First-principles data

Within r²SCAN+rVV10, the band of the O-H stretch of weakly hydrogen-bonded OH bonded to Hf and Si (one mode per cell) at the reacting site after the step Ga-O-H* + HfCl4 → Ga-O-HfCl3* + HCl (earlier: GaMe3 binds at O-H and loses Me as CH4, then H2O replaces the grafted group's Me with OH, releasing CH4 (twice)) on α-cristobalite SiO2(101) with a single-silanol density of 4.9 nm⁻² (computational cell 1.6 nm² in area) (remark: such values missed their lab check in r2SCAN+rVV10; the product may have lower forms; rough for a hydrogen-bonded group) is found to have a Morse-corrected vibrational frequency of 3321 cm⁻¹.